DFT results

KNbAs2 in I-42d was studied in PBE, where its mass density equals 3.33 g/cm³ and its atomization energy per atom equals 3.66 eV/atom.

Within PBE, ZrGe2O6 in P-31m is found to have a volume of 10.8 Å3/atom.

Ni7Cu2Al5 in R-3m was studied in PBE, where its rigidity modulus equals 44.8 GPa and its Young's modulus E equals 123 GPa.

NaSiO2(OH) in P2_1 was studied in HSE06, where its calculated minimum direct band gap equals 6.47 eV.

Within r2SCAN+U, Na3Ni4(BO3)4 in R3 is found to have a volume of 11.6 Å3/atom.

magnesite (MgCO3) was studied in r²SCAN, where its mass density equals 3.04 g/cm³ and its formation energy ΔE_cp relative to the most competing phases equals -149 meV atom⁻¹. In the lab, MgCO3 (R-3c) shows a density of 3.009 g/cm³ (298 K, X-ray).

Within PBEsol+DMFT at 600 K with a fixed double counting, paramagnetic, Y2Co12Ni5 in C2/m (double counting: fixed, kelvin: 600) is found to have a DMFT-calculated electronic gap of the paramagnet of 0.0 eV, a m*/m_band (DMFT) of 2.2, a Sommerfeld coefficient γ per formula unit from DMFT of 287.7 mJ/(mol K²), a max. long-lived local moment m_z (DMFT, PM phase) of 1.0 μ_B and a maximum DMFT instantaneous local moment √⟨m_z²⟩ of 1.67 μ_B.

Within r²SCAN, YPd2Al in P63/mmc is found to have an occupied Pd d-state mismatch relative to copper of 0.42 eV.